bare Ir(111), ordered monolayer of the amine C12H27N (R-NH2 → RNH2*, R = dodecyl), 5.24 molecules per nm², 1 per cell / rev-vdW-DF2 (remark: not checked against measurements; a thicker slab probably binds a little more strongly) / reaction energy per molecule (from the uncoated surface and the gas, negative if favourable): -1.89 eV / reaction energy per area (from the uncoated surface and the gas, negative if favourable): -9.9 eV/nm²
AlI3(a) → AlI2(a) + I(a) on Al-terminated Al3Ti(110) predosed to a coverage of 15.0 F atoms/nm², 1.4 nm² cell / rev-vdW-DF2 (remark: this method missed its lab check on clean surfaces' barriers; the surface itself rearranges; it may split as it lands; the layer has a lower arrangement that the search missed; the layer rearranges into a higher form than its reference, and a lower one may exist; may include a further rebuilding of the surface; only an estimate, as no saddle converged) / activation barrier from the adsorbed reactant: 1.30 eV
VSi2 [#180], O bound to the Si vacancy, O next to 1 Si and 2 V, including the vacancy's formation, O taken from H2O with release of H2, removed Si referred to the pure element / PBEsol on rescaled r2SCAN geometries (remark: not checked against measurements) / solution energy (without zero-point energy): 3.31 eV / solution energy (with zero-point energy from r2SCAN): 3.09 eV
N vacancy with added 2 H near the interface of pseudomorphic Al0.25Ga0.75N on GaN(0001), 1.0 Å into the Al0.25Ga0.75N from interface 1, the Ga face, (0001), of GaN against Al0.25Ga0.75N / HSE (remark: one site in one model; this method missed its lab check) / isotropic Ga-69 hyperfine coupling of the atom with the most spin (charge state 0): 1051.0 MHz
a-GaZnO (Ga:Zn = 1:5), Zn atom (bonded to 4 O at 1.90 to 2.00 Å), defect-free, quenched sample 7 / LAK on r2SCAN geometries (remark: such values missed their lab check; a learned potential made the glass) / quadrupole coupling C_Q of ⁶⁷Zn: -11.7 MHz
*RuOF4 → *RuOF3 + *F on NH*-precovered Ru(0001), 7.9 NH* nm⁻², 1.02 nm² cell / rev-vdW-DF2 (remark: this method missed its lab check on clean surfaces' barriers; the barrier may be too high, as the path starts above the reactants' lowest state; the layer rearranges into a higher form than its reference, and a lower one may exist) / energy of the transition state relative to the gas-phase reactant: -3.49 eV / energy of the transition state less that on the clean surface, both relative to the gas: 0.87 eV
wurtzite GaN [#186], Li replacing Ga, neutral, 2 unpaired electrons, 1e20 defects/cm³, averaged over directions / PBEsol (partly with r2SCAN force constants) + T-matrix and Boltzmann transport (remark: the same calculation in r2SCAN missed its lab check; leaves out scattering by the defect's spin or reorientation; the change in the bonds probably reaches beyond the atoms calculated; from a small supercell, whose images affect the defect strongly; sensitive to a small gap between the defect's levels) / lattice thermal conductivity at 300 K (with only the defect's mass change): 155 W/(m K) / lattice thermal conductivity at 300 K (with only the defect's force-constant change): 81.0 W/(m K)
bare monoclinic ZrO2(-111), C atom (in C3H9OSi; bonded to 3 H and Si; one of 3 alike) of reacted SiMe3(OH) (split into C3H9OSi (on Zr) and H (on O)), coverage 0.75 per nm² / r2SCAN+rVV10 (remark: other products may be lower) / bond length C-H: 1.09 Å / bond length C-Si: 1.87 Å / height above the adsorbate-free surface's top heavy atom: 3.4 Å
non-crystalline SiO2 with 4.1 F atoms per square nanometre, etch step (*O)SiF3 + F(g) → *O• + SiF4(g) (F• breaking the last Si-O back bond, from the Si side; once the site has reacted with 1 HF), at a site where one Si atom starts bonded to F at 1.56, F at 1.56, F at 1.57, O at 1.60 Å, 1.45 nm² cell / transition-state theory on HSE06-D3(BJ)//r2SCAN+rVV10 with a CCSD(T) cluster correction (remark: this method missed its lab check on barriers; one patch of a glass that a learned potential made; one site of one small amorphous model; semilocal DFT tends to lower or remove radicals' barriers; the surface is metastable, as it has a lower form) / log10 of the rate of crossing the barrier in s⁻¹ (from the gas at 1 Torr, per free site, 25 °C): -0.4 / log10 of the rate of crossing the barrier in s⁻¹ (from the gas at 1 Torr, per free site, 250 °C): 1.6 / log10 of the rate of crossing the barrier in s⁻¹ (from the gas at 1 Torr, per free site, 600 °C): 2.7
cubic CdTe, pair made of Na replacing Cd and Ag replacing Cd, charge 0, Cs symmetry, atom: the defect's Na, with 6 Te, 1 Ag and 2 Cd as neighbours / r²SCAN / on-site force constant (stiffest axis, with all other atoms held): 1.81 eV/Å² / on-site force constant (middle axis, with all other atoms held): 1.66 eV/Å² / on-site force constant (softest axis, with all other atoms held): 1.53 eV/Å²
amorphous form of Ga2O3, O atom (bonded to 3 Ga at 1.82 to 2.03 Å), defect-free, quenched sample 8 / r2SCAN with semicore states (remark: such values missed their lab check; a learned potential made the glass) / quadrupole coupling C_Q of ¹⁷O: 4.92 MHz
ZrCp(NMe2)3 adsorbed on W(110), with half a layer of O in threefold hollows (2×1), coverage 0.88 per nm², intact / vdW-DF2 (remark: at best metastable, as a reacted form is lower in r2SCAN+rVV10) / shortest bond from adsorbate Zr to surface O: 2.29 Å
[CeF4(OH)(H2O)2]⁻(aq), pentagonal bipyramidal, singlet / B3LYP-D4/C-PCM with no outer waters / shortest bond length from Ce to F: 2.166 Å / longest bond length from Ce to F: 2.192 Å / bond length from Ce to hydroxide: 2.184 Å / shortest bond length from Ce to water: 2.624 Å / longest bond length from Ce to water: 2.638 Å
SiH2I adsorbed on Ni/Si-terminated NiSi(111) precovered with 2.6 PF3 per nm², 1.16 nm² cell / rev-vdW-DF2 / shortest bond from adsorbate Si to surface Si: 2.37 Å / shortest bond from adsorbate I to surface Si: 3.06 Å / Si-H bond length within the adsorbate: 1.49 Å / Si-I bond length within the adsorbate: 2.50 Å
clean monoclinic HfO2(-111) surface, Cl atom (in Cl4Nb; bonded to Nb) of reacted NbCl5 (split into Cl4Nb (on Hf and O) and Cl (on Hf)), coverage 0.76 per nm² / HSE06 ΔSCF on r2SCAN+rVV10 geometries (remark: its lab check passed, but had no case like this; other products may be lower) / core-level Cl 2p3/2 binding energy (from the vacuum level of the adsorbate-free surface, calibrated to one measured line): 204.16 eV
sapphire (Al2O3), Re replacing Al, net spin 1 μB at charge +3 and 2 μB at charge +2 / HISS (remark: this method missed its lab check) / transition level above valence band (+3/+2): 1.47 eV / transition level below conduction band (+3/+2): 7.97 eV
pre-reaction complex of the gas-phase insertion NbCl5 + SiHCl → Nb(SiHCl2)Cl4, singlet / ωB97X-D3(BJ) / Nb-Cl distance (bond that the reaction breaks): 2.57 Å / Nb-Cl Mayer bond order (bond that the reaction breaks): 0.55 / Nb-Si distance (bond that the reaction forms): 3.19 Å / Nb-Si Mayer bond order (bond that the reaction forms): 0.26 / Si-Cl distance (bond that the reaction forms): 2.25 Å / Si-Cl Mayer bond order (bond that the reaction forms): 0.74
Cu [Fm-3m], ordered alloy with Y on 1 of 16 Cu sites, neutral Cu15Y cell of symmetry Im-3m, in tension along [110], other stresses relaxed / r²SCAN (remark: not checked against measurements; earlier instabilities weren't tested) / ideal tensile strength (first peak of the true stress): 2.87 GPa / engineering tensile strain at the peak stress: 6.2 % / change in the ideal tensile strength from the pure host's: -47.2 %
conversion of [WO2(C2O4)(OH)2]²⁻ and C2H2O4 to [WO2(C2HO4)(C2O4)(OH)]²⁻ and H2O in the aqueous phase, ligand, in any protonation state: oxalate / ωB97M-V/SMD//B3LYP-D4 with 12 explicit outer waters plus a DLPNO-CCSD(T) correction found without them (remark: not checked against measurements, and ωB97M-V/SMD's mean absolute error on binding constants is 2.5 log units) / log10 of the equilibrium constant at 25 °C: 1.5
β-Si3N4(0001) covered with NH2 (6.0 nm⁻²) and NH (6.0 nm⁻²), band of the N-H stretch of weakly hydrogen-bonded NH bonded to two Si (one mode per cell) at the reacting site after the step N-H* + HfCl4 → N-HfCl3* + HCl, 1.5 nm² cell / GGA-PBEsol (remark: not checked against measurements; the product may have lower forms) / infrared intensity (per cell, field normal to the surface): 15 km/mol
hafnon (HfSiO4), Fe replacing Hf, in its lowest form at each charge / DD-r2SCAN (remark: not checked against measurements) / relaxation volume (charge -2, Fermi level at the valence band top): 4.2 Å³ / relaxation volume (charge -2, Fermi level at the conduction band bottom): -3.6 Å³
excess hydrogen atom in a-Ti47N33O20, mean over cells / r2SCAN on a learned potential's geometries (remark: a learned potential made the glass) / mean hop length along the easiest endless path: 1.8 Å
a-InZnO (In:Zn = 1:2), In atom (bonded to 5 O; 2.91 Å from the defect) at interstitial H (charge -1; as H on metal; nearest metals Zn at 1.7 Å, Zn at 1.8 Å, In at 2.9 Å, Zn at 3.0 Å and Zn at 3.2 Å) / r²SCAN (remark: such values missed their lab check, which had only other elements; a learned potential made the glass; usually not the lowest form at this charge) / quadrupole coupling C_Q of ¹¹⁵In: -181 MHz / field-gradient asymmetry η: 0.42
clean TiN(100), C atom (in C4H10O3P; bonded to 2 H and 2 C; one of 2 alike) of reacted BuPO3H2 (split into C4H10O3P (on Ti) and H (on Ti)), coverage 0.56 per nm² / r2SCAN ΔSCF on r2SCAN+rVV10 geometries (remark: not checked against measurements; other products may be lower) / initial-state part of the C 1s shift (relative to C bonded to 2 H and 2 C in gaseous BuPO3H2, a mean over 2 such atoms, after adding the adsorbate-free surface's work function): -0.95 eV
tetragonal (P42/nmc) phase of ZrO2 doped with Sr on 6.25% of cation sites, with 3.12% of the O sites vacant for charge compensation, clamped to the polar phase's (111) plane at +2% biaxial strain, in its own lowest orientation, one quasi-random Zr30Sr2O62 cell / DFT-LDA (remark: the same calculation in r2SCAN+rVV10 missed its lab check) / energy relative to the monoclinic film: -38.2 meV per formula unit
Ge(110), with one F on each top Ge atom, etch step (*Ge)(*GeF)2GeF + H2O(g) → (*Ge)(*GeF)GeF(OH) + *GeHF (H2O breaking the Ge-Ge chain bond), 1.36 nm² cell / transition-state theory on HSE06-D3(BJ)//r2SCAN+rVV10 (remark: r2SCAN+rVV10 missed its lab check on barriers) / log10 of the rate of crossing the barrier in s⁻¹ (from the gas at 1 Torr, per free site, 25 °C): -21.0 / log10 of the rate of crossing the barrier in s⁻¹ (from the gas at 1 Torr, per free site, 250 °C): -11.3 / log10 of the rate of crossing the barrier in s⁻¹ (from the gas at 1 Torr, per free site, 600 °C): -6.0 / log10 of the rate constant of crossing the barrier in s⁻¹ (from the adsorbed state, 25 °C): -17.2 / log10 of the rate constant of crossing the barrier in s⁻¹ (from the adsorbed state, 250 °C): -4.7 / log10 of the rate constant of crossing the barrier in s⁻¹ (from the adsorbed state, 600 °C): 2.1
O vacancy with added 2 F near the interface of SiO2 on the polar faces of 4H-SiC, 5.0 Å into the amorphous SiO2 from interface 1, the Si face, (0001), of 4H-SiC against SiO2 / HSE (remark: one site in one model; not checked against measurements) / binding energy (positive if bound) relative to 2 separate atoms of interstitial F 3.2 Å into the amorphous SiO2 (Fermi level at the VBM of 4H-SiC): 10.12 eV / binding energy (positive if bound) relative to 2 separate atoms of interstitial F 3.2 Å into the amorphous SiO2 (Fermi level at mid-gap of 4H-SiC): 7.32 eV / binding energy (positive if bound) relative to 2 separate atoms of interstitial F 3.2 Å into the amorphous SiO2 (Fermi level at the CBM of 4H-SiC): 4.19 eV
gas-phase ligand exchange between IrF6 and Ga(CH3)3 to form Ir(CH3)F5 and Ga(CH3)2F / PW6B95-D3(BJ)//ωB97X-D3(BJ) (remark: not checked against measurements; DFT didn't confirm the whole path; strong spin-orbit coupling is left out) / transition-state enthalpy at 298 K (relative to the separated reactants, quartet path, step 2 of 2): -111.4 kJ/mol
substitutional N on the O site in amorphous Ga-Zn-O (Ga:Zn = 2:1), charge +1, as N bonded to an O, with O bonded to Ga at 1.90 Å, Zn at 2.11 Å, and N bonded to Ga at 1.90 Å, Zn at 2.10 Å, Ga at 2.11 Å / r²SCAN (remark: a learned potential made the glass) / O-N bond length: 1.530 Å / highest harmonic wavenumber of the defect's atoms, with the host held: 767 cm-1 / Bader charge of that O: -0.89 e / Bader charge of that N: -0.91 e
Mo((CH3)3CN)2Cl2* → Mo((CH3)3CN)Cl2* + (CH3)3CN* over Mo(110) at 24.0 preadsorbed B per nm², 1.75 nm² cell / optB88-vdW//rev-vdW-DF2 (remark: the same calculation in rev-vdW-DF2 missed its lab check on clean surfaces' barriers; the barrier may be far too high, as the path may not begin at the reactant's lowest pose; the search may have missed a lower arrangement of the layer) / energy of the transition state relative to the gas-phase reactant: -1.32 eV
Re [P63/mmc], in tension along [10-10], other stresses relaxed / GGA-PBEsol (remark: in r2SCAN the structure is unstable, or nearly so, even before it's strained) / true tensile stress (at 15% tensile strain): 42.6 GPa / true tensile stress (at 17.5% tensile strain): 45.9 GPa / true tensile stress (at 20% tensile strain): 47.9 GPa / true tensile stress (at 22.5% tensile strain): 48.5 GPa / true tensile stress (at 25% tensile strain): 48.2 GPa / true tensile stress (at 27.5% tensile strain): 46.2 GPa
HfN [#225], Os diffusion by exchange with a vacancy, on N's site, paired with a vacancy of N / RPBE on r2SCAN geometries (remark: the same calculation in r2SCAN missed its lab check) / activation energy of diffusion at a fixed vacancy concentration: 2.83 eV